Simulation summary

Compound	System	Functional	Remark	C_Q (e²qQ/h) of ⁶⁷Zn [MHz]
a-InGaZnO4	Zn atom (bonded to 5 O; 3.78 Å from the defect) at an O vacancy (charge +2; the missing O was bonded to 3 In and 1 Ga; nearest metals Ga at 2.2 Å, In at 2.2 Å, In at 2.3 Å, In at 2.6 Å and Ga at 3.4 Å)	HSE06 on r2SCAN geometries	such values missed their lab check; a learned potential made the glass	-12.3